Calculated properties

BaMgIn₆ intermetallic (space group P4/mmm) was studied in r2SCAN, where its ⟨V_Bader⟩(Ba) equals 30.7 Å3, its ⟨V_Bader⟩(Mg) equals 8.1 Å3 and its ⟨V_Bader⟩(In) equals 32.2 Å3.
Within r2SCAN, Nd₆CdSi₂S₁₄ (space group P3) (remark: 4f levels left out) is found to have an energy above hull (E_hull) of 0.0 meV per atom and a density ρ of 4.72 g/cm3.
Ca5N2S2 (space group C2/m) was studied in r2SCAN, where its VB1–VB2 splitting equals 0.09 eV.
Within r2SCAN, YPd₃In₂ intermetallic (space group P-3m1) is found to have an Y 4d contribution to N(EF) in states per eV per Y atom of 0.59, a Pd 4d contribution to N(EF) in states per eV per Pd atom of 0.21, an In 5s contribution to N(EF) in states per eV per In atom of 0.059 and an In 5p contribution to N(EF) in states per eV per In atom of 0.44.
Ba₄InI₂Br (space group P2/m) was studied in r²SCAN+rVV10, where its absorptive part of the interband relative permittivity at 3 eV equals 2.8 and its absorptive part of the interband relative permittivity at 5 eV equals 2.2.
Within r2SCAN, TiSn₂ intermetallic (space group Fddd) is found to have a ⟨V_Bader⟩(Ti) of 12.3 Å3 and a ⟨V_Bader⟩(Sn) of 27.5 Å3.
Within r²SCAN+U+rVV10, magnesium nickel bromide (Mg₂NiBr₆) (space group C2/m) is found to have a number of electrons in occupied 3d states per Ni atom of 8.3, a DOS-weighted average of E − E_VBM over occupied Ni 3d states of -3.27 eV, a number of electrons in occupied 4p states per Br atom of 5.6 and a DOS-weighted average of E − E_VBM over occupied Br 4p states of -1.77 eV.
Sc₂CoGa intermetallic (space group Fm-3m) was studied in r2SCAN, where its volume-normalized absorption cross section of a small nanosphere in water (400–700 nm) equals 13 μm²/μm³ and its volume-normalized absorption cross section of a small nanosphere in water (700–1350 nm) equals 5.8 μm²/μm³.
α-uranium metal was studied in r2SCAN, where its C11 equals 322 GPa, its C12 equals 64.9 GPa, its C13 equals 41.6 GPa, its C22 equals 229 GPa, its C23 equals 161 GPa and its C33 equals 402 GPa.
Within r2SCAN, scandium palladium silicide (ScPd₂Si) (space group Cmcm) is found to have a formation energy of -0.94 eV atom⁻¹.
lithium thulium bismuth selenide (Li₃TmBi₂Se₆) (space group C2/m) was studied in r2SCAN, where its me* (DOS) equals 0.90 m_0, its conduction-band effective DOS at 300 K equals 2.1e+19 cm⁻³, its energy offset of the second conduction band from the first equals 0.53 eV, its hole effective mass mh* equals 0.39 m_0, its mdh* equals 0.55 m_0 and its effective density of states for holes at T = 300 K equals 1e+19 cm⁻³.
ordered TiGa₀.₅Al₂.₅ (space group Pbam) was studied in r2SCAN, where its ħω_p (intraband, unscreened) equals 5.28 eV, its smallest eigenvalue of the unscreened plasma frequency tensor equals 5.04 eV, its lowest plasmon energy equals 16.45 eV, its solar absorptivity of the opaque material equals 41 %, its visible light transmission (VLT) through a 10 nm film equals 25 % and its hyperbolic window width equals 0.00 eV.